At the PBE level, Bi₂O₂Se (I4/mmm, tetragonal) (sheared by +4.5% between the [100] and [001] axes) shows a nearest-neighbor distance averaged over all atoms of 2.490 Å, a minimum first-shell distance around Se of 3.222 Å and a largest Se–ligand distance in the first coordination shell of 3.926 Å.
At the PBEsol level, Al₂CuPt (P2₁, monoclinic) (sheared by +2.4% between the [100] and [010] axes) shows a nearest-neighbor distance averaged over all atoms of 2.527 Å, a minimum first-shell distance around Cu of 2.514 Å and a largest Cu–ligand distance in the first coordination shell of 3.077 Å.
At the r2SCAN level, HfSiC₂ (R3m, rhombohedral) (sheared by +1.12% between the [11-20] and [1-100] axes) shows a nearest-neighbor distance averaged over all atoms of 1.963 Å, a minimum first-shell distance around Hf of 2.093 Å and a largest Hf–ligand distance in the first coordination shell of 2.213 Å.
At the PBE level, Al₄ZnMgO₈ (F-43m, cubic) (-3% strain along [001], no Poisson relaxation) shows a nearest-neighbor distance averaged over all atoms of 1.908 Å, a minimum first-shell distance around Mg of 1.938 Å and a largest Mg–ligand distance in the first coordination shell of 1.938 Å.
At the PBE level, Zr₂SrBaO₆ (Imm2, orthorhombic) (+2.4% strain along [001], no Poisson relaxation) shows a nearest-neighbor distance averaged over all atoms of 2.236 Å, a minimum first-shell distance around Ba of 2.732 Å and a largest Ba–ligand distance in the first coordination shell of 3.345 Å.
At the PBEsol level, PtNiGe2 (Pmn21) (+3.6% shear strain between [010] and [001]) shows a nearest-neighbor distance averaged over all atoms of 2.414 Å, a minimum first-shell distance around Pt of 2.387 Å and a largest Pt–ligand distance in the first coordination shell of 2.919 Å.
At the PBEsol level, AlCuRbN₂ (P-4m2, tetragonal) (+1.5% (001) biaxial strain, out-of-plane dimension fixed) shows a nearest-neighbor distance averaged over all atoms of 2.185 Å, a minimum first-shell distance around Cu of 1.965 Å and a largest Cu–ligand distance in the first coordination shell of 1.965 Å.
According to PBEsol, SrZnSi2O6 (C2/c) (on the lattice of CaZnSi2O6) has a nearest-neighbor distance averaged over all atoms of 1.741 Å and an average nearest-neighbor distance at the 8-coordinate Sr site of 2.547 Å.
According to PBE, AlGa₃AsSb₃ (P3m1, trigonal) (+2% (10-10) biaxial strain, out-of-plane dimension fixed) has a nearest-neighbor distance averaged over all atoms of 2.642 Å, a minimum first-shell distance around Sb of 2.684 Å and a largest Sb–ligand distance in the first coordination shell of 2.755 Å.
According to PBEsol, TiHfSi₄ (Amm2, orthorhombic) (+2% strain along [001], no Poisson relaxation) has a nearest-neighbor distance averaged over all atoms of 2.525 Å, a minimum first-shell distance around Ti of 2.600 Å and a largest Ti–ligand distance in the first coordination shell of 2.800 Å.
At the PBEsol level, ZnSe₂ (Pa-3, cubic) (keeping the CdSe₂ lattice) shows a nearest-neighbor distance averaged over all atoms of 2.537 Å and an average nearest-neighbor distance at the 6-coordinate Zn site of 2.790 Å.
At the PBE+D3(BJ) level, Sn₂TiSe₆ (R-3, rhombohedral) (-1.5% (0001) biaxial strain, out-of-plane dimension fixed) shows a nearest-neighbor distance averaged over all atoms of 2.603 Å, a minimum first-shell distance around Sn of 2.710 Å and a largest Sn–ligand distance in the first coordination shell of 2.710 Å.
According to PBEsol, Au₆Cs₄S₅ (P31m, trigonal) (+1.5% strain along [0001], no Poisson relaxation) has a nearest-neighbor distance averaged over all atoms of 2.624 Å, a minimum first-shell distance around S of 2.298 Å and a largest S–ligand distance in the first coordination shell of 2.305 Å.
At the PBE level, V₂TiWO₈ (C2/m, monoclinic) (+4.5% strain along [100], no Poisson relaxation) shows a nearest-neighbor distance averaged over all atoms of 1.969 Å, a minimum first-shell distance around V of 1.965 Å and a largest V–ligand distance in the first coordination shell of 2.080 Å.
At the PBEsol level, AlY₂Sc₂N₅ (R3m, rhombohedral) (keeping the Sc₂In₂AlN₅ lattice) shows a nearest-neighbor distance averaged over all atoms of 2.216 Å and an average nearest-neighbor distance at the 6-coordinate Y site of 2.317 Å.
At the r2SCAN+D3(BJ) level, WNbSSe₃ (P3m1, trigonal) (+2% (0001) biaxial strain, out-of-plane dimension fixed) shows a nearest-neighbor distance averaged over all atoms of 2.536 Å, a minimum first-shell distance around Nb of 2.473 Å and a largest Nb–ligand distance in the first coordination shell of 2.605 Å.
At the PBEsol level, NiPdCoMn (Pmm2, orthorhombic) (+4.5% (001) biaxial strain, out-of-plane dimension fixed) shows a nearest-neighbor distance averaged over all atoms of 2.485 Å, a minimum first-shell distance around Mn of 2.443 Å and a largest Mn–ligand distance in the first coordination shell of 2.758 Å.
At the PBE level, AlCu₂Hf (P4mm, tetragonal) (keeping the TiCu₂Al lattice) shows a nearest-neighbor distance averaged over all atoms of 2.541 Å and an average nearest-neighbor distance at the 14-coordinate Hf site of 2.900 Å.
At the PBEsol level, Ru₄GeSn (P-6m2, hexagonal) (keeping the Pt₄GeSn lattice) shows a nearest-neighbor distance averaged over all atoms of 2.581 Å and a mean first-shell distance at the Ru site of 2.865 Å.
At the PBEsol level, CrAg₂O₄ (Cmcm, orthorhombic) (keeping the Na₂CrO₄ lattice) shows a nearest-neighbor distance averaged over all atoms of 1.843 Å and a mean first-shell distance at the Ag site of 2.408 Å.
At the r2SCAN level, a two-dimensional (2D) nanosheet of Ga₂In₂SSe₃ (+2.4% in-plane biaxial strain) shows a nearest-neighbor distance averaged over all atoms of 2.541 Å, a thickness excluding van der Waals radii of 5.023 Å, a minimum first-shell distance around Ga of 2.526 Å and a largest Ga–ligand distance in the first coordination shell of 2.627 Å.
According to PBEsol, a two-dimensional (2D) nanosheet of LiBr (+0.8% in-plane biaxial strain) has a nearest-neighbor distance averaged over all atoms of 2.532 Å, a thickness excluding van der Waals radii of 3.055 Å, a minimum first-shell distance around Li of 2.532 Å and a largest Li–ligand distance in the first coordination shell of 2.595 Å.
At the PBEsol level, Rb₂PNO₆ (Pm, monoclinic) (keeping the K₂PNO₆ lattice) shows a nearest-neighbor distance averaged over all atoms of 1.641 Å and an average nearest-neighbor distance at the 12-coordinate Rb site of 3.019 Å.
According to LDA, a two-dimensional (2D) nanosheet of Nb₂CS₂ (uniaxially strained by +3% along a shortest lattice vector, transverse dimensions unchanged) has a nearest-neighbor distance averaged over all atoms of 2.310 Å, a thickness excluding van der Waals radii of 5.552 Å, a minimum first-shell distance around S of 2.473 Å and a largest S–ligand distance in the first coordination shell of 2.484 Å.